First-principles data

With HSE06 hybrid DFT, we obtain for SrAg2Si2 (I4/mmm) (r2SCAN structure) a ballistic conductance per unit area across the (001) plane of 0.534 ×10¹⁵ S/m², a ballistic conductance per unit area across the (100) plane of 0.451 ×10¹⁵ S/m², a ballistic conductance per unit area across the (110) plane of 0.450 ×10¹⁵ S/m², a ballistic conductance per unit area across the (101) plane of 0.466 ×10¹⁵ S/m² and a ballistic conductance per unit area across the (111) plane of 0.455 ×10¹⁵ S/m². With binary-encounter-Bethe (BEB) theory on Hartree-Fock orbitals with an ωB97M-V threshold, we obtain for gaseous HfO(OH)2 (name: dihydroxooxohafnium) (remark: not checked against measurements; Hartree-Fock's electronic state may differ from DFT's) a 12 eV total electron ionisation (EI) cross-section of 0.346 Å², a 15 eV total electron ionisation (EI) cross-section of 1.27 Å², a 20 eV total electron ionisation (EI) cross-section of 3.17 Å², a 30 eV total electron ionisation (EI) cross-section of 5.91 Å², a 50 eV total electron ionisation (EI) cross-section of 8.39 Å² and a 70 eV total electron ionisation (EI) cross-section of 9.24 Å². Calculations on the etch step (*N)2(*NH)SiF + CHF3(g) → (*N)2SiF2 + *NH(CHF2) (CHF3 breaking the Si-N back bond (to *NH)) on β-Si<sub>3</sub>N<sub>4</sub>(0001) surface with 6.0 NH<sub>2</sub> and 6.0 NH groups per nm² (1.50 nm² cell) with HSE06-D3(BJ)//r2SCAN+rVV10 with a ωB97M-V cluster correction (remark: r2SCAN+rVV10 missed its lab check on barriers) yield an intrinsic barrier from the adsorbed state of 4.79 eV, a transition-state energy relative to the separated reactants of 4.46 eV, a transition-state energy relative to the final state, E<sub>TS</sub> − E<sub>FS</sub> of 1.64 eV and an overall activation energy, taken as the largest climb from any state to a later one of 4.79 eV. With r2SCAN meta-GGA, we obtain for interstitial In in OH-containing a-SiO<sub>2</sub> at one OH group per six Si (charge +2, Fermi level at mid-gap, mean over cells' lowest sites) (remark: not checked against measurements; the glass is a bond-switching model) an insertion energy relative to bulk In of 2.91 eV and a solution energy relative to a free indium atom of 0.52 eV. Calculations on the reaction O-H* + HfCp2Me2 → O-Hf(C5H5)2Me* + CH4 (HfCp2Me2 = bis(cyclopentadienyl)dimethylhafnium) at a full inhibitor layer of trimethoxy(propyl)silane (bound by Si(nPr)(OMe)3 + H* → SiC5H13O2* + CH4O; 2.5 per nm²) on amorphous HfO<sub>2</sub> film surface with an areal OH density of 6.7/nm² (1.19 nm² cell, gas at 10 Pa) with transition-state theory on r2SCAN+rVV10 (remark: not checked against measurements; from a constrained structure, not a true saddle; one patch of a glass that a learned potential made; the final products' energy is unknown; with estimated vibrations) yield a log10 of net reaction events per site per second at 150 °C, disregarding competing reactions of -38.9, a log10 of net reaction events per site per second at 250 °C, disregarding competing reactions of -32.0 and a log10 of net reaction events per site per second at 350 °C, disregarding competing reactions of -27.3. With r2SCAN+rVV10, we obtain for SiPh(OMe)3 adsorbed on α-cristobalite SiO2(101) with 4.9 single silanols per nm² (coverage 0.61 per nm², intact) a sum of the net atomic Bader charges over the adsorbate of 0.07 e and an adsorption-induced vacuum level shift of -0.99 eV. Calculations on the gas-phase dissociative ionization e⁻ + RhCp(CO)(NMe3) → Rh(CO)(NMe3) + Cp⁺ + 2 e⁻ with B2GP-PLYP-D3(BJ)//ωB97X-D3(BJ) (remark: not checked against measurements) yield a thermochemical reaction threshold ΔE(0 K) of 11.38 eV. With r2SCAN + T-matrix and Boltzmann transport, we obtain for gadolinium substituting for gallium (Gd<sub>Ga</sub>) in zinc blende gallium arsenide (neutral, 1e20 defects/cm³) (remark: this method missed its lab check) a LTC at 300 K with the defect modelled solely by its mass difference ΔM of 29.6 W m-1 K-1 and a lattice thermal conductivity at 300 K with defect scattering from force-constant changes only of 21.1 W m-1 K-1.